Calculated properties

cubic InP(100) on top of cubic ZnSe(100), coincidence cell 2 by r2SCAN+rVV10 -> valence offset (film less substrate) 0.01 eV
rock-salt MgO(100) on top of tetragonal InGaAs2(001) [zincblende (100)] by r2SCAN+rVV10 with HSE06 band edges -> valence offset (film less substrate) -3.21 eV, conduction offset (film less substrate) 2.93 eV
tetragonal ZnSiAs2(110) on top of cubic Si(110) by r2SCAN+rVV10 with dielectric-dependent hybrid r2SCAN band edges (remark: not checked against measurements) -> valence offset (film less substrate) -0.18 eV, conduction offset (film less substrate) 0.48 eV
tetragonal CuBSe2(101) on top of orthorhombic GeSe(100) by r2SCAN+rVV10 with HSE06 band edges -> valence offset (film less substrate) 0.16 eV, conduction offset (film less substrate) 1.17 eV
chalcopyrite CuAlTe2(103) on top of tetragonal AgGaSe2(103) by HSE06 hybrid DFT (remark: not checked against measurements) -> valence offset (film less substrate) 0.67 eV, conduction offset (film less substrate) 1.38 eV
tetragonal HgCdTe2(100) [zincblende (110)] on top of orthorhombic Ba2ZnAs2(010) by r2SCAN+rVV10 with HSE06 band edges -> valence offset (film less substrate) -0.42 eV, conduction offset (film less substrate) -1.10 eV
cubic CdS(110) on top of cubic GaAs(110) by r2SCAN+rVV10 with HSE06 band edges -> valence offset (film less substrate) -1.43 eV, conduction offset (film less substrate) -0.62 eV
trigonal La2O2Se(01-11) on top of matlockite-type PbBrF(001) by r2SCAN+rVV10 with HSE06 band edges -> valence offset (film less substrate) 1.30 eV
Pm-3m BaSnO3(110) on Pnma LaLuO3(100) by r2SCAN+rVV10 with HSE06 band edges -> valence offset (film less substrate) -0.30 eV, conduction offset (film less substrate) -4.28 eV
tetragonal TlInSe2(100) on top of α-SrUO4(01-12) by r2SCAN+rVV10 with HSE06 band edges -> valence offset (film less substrate) 2.07 eV
Cm AlGa3N4(010) [wurtzite (11-20)] on P-43m Cu3VS4(100) by r2SCAN+rVV10 with HSE06 band edges -> valence offset (film less substrate) -0.11 eV, conduction offset (film less substrate) 1.62 eV
P212121 Ag2GeO3(011) on P42/mnm SnO2(100) by r2SCAN+rVV10 with HSE06 band edges -> valence offset (film less substrate) 1.53 eV, conduction offset (film less substrate) -0.09 eV